Computed values

At the r²SCAN level, NiSi2 on Si, type A, Pd first, doped to 2.5 × 10²⁰ cm⁻³ shows an electron barrier of 0.331 eV, a Fermi level's depth in the slab's own bands of 0.00 eV, a log10 of the n-type contact resistivity of -8.98 Ω cm² and a log10 of the p-type contact resistivity of -8.52 Ω cm².